Simulation summary

dielectric-dependent PBE0 run on amorphous Nb0.6Hf0.4O2.3 on Si (remark: a learned potential made the glass; this method failed its lab check) finished: calculated insulator gap = 5.210 eV
dielectric-dependent PBE0 run on amorphous B0.8Si0.2O0.64N0.64 on GaAs (remark: a learned potential made the glass; this method failed its lab check) finished: calculated insulator gap = 6.926 eV
dielectric-dependent PBE0 run on GaN covered by a-Dy0.9Ta0.1O0.97N0.42 (remark: a learned potential made the glass; 4f levels left out) finished: calculated insulator gap = 3.905 eV
dielectric-dependent PBE0 run on SiGe covered by a-Si0.6Ca0.4O1.16N0.29 (remark: a learned potential made the glass; this method failed its lab check) finished: calculated insulator gap = 6.384 eV
dielectric-dependent PBE0 run on ML WSe2 covered by a-B0.6P0.4O1.9 (remark: a learned potential made the glass; this method failed its lab check) finished: calculated insulator gap = 9.878 eV
dielectric-dependent PBE0 run on Si3Ge covered by a-Sr0.8Al0.2O1.1 (remark: a learned potential made the glass; this method failed its lab check) finished: calculated insulator gap = 4.972 eV
dielectric-dependent PBE0 run on amorphous Al1O1.29N0.14 on 4H-SiC (remark: a learned potential made the glass) finished: calculated insulator gap = 6.479 eV
dielectric-dependent PBE0 run on 4H-SiC covered by a-Ge0.6Hf0.4O1.22N0.52 (remark: a learned potential made the glass) finished: calculated insulator gap = 4.737 eV
dielectric-dependent PBE0 run on GaN covered by a-Si0.6Be0.4O1.6 (remark: a learned potential made the glass) finished: calculated insulator gap = 9.268 eV
dielectric-dependent PBE0 run on amorphous Si0.9P0.1O2.05 on GaN (remark: a learned potential made the glass) finished: calculated insulator gap = 9.719 eV
dielectric-dependent PBE0 run on amorphous AlNdO3 on GaN (remark: a learned potential made the glass; 4f levels left out) finished: calculated insulator gap = 6.086 eV
dielectric-dependent PBE0 run on InGaSb2 covered by a-HfO2 (remark: a learned potential made the glass; this method failed its lab check) finished: calculated insulator gap = 6.233 eV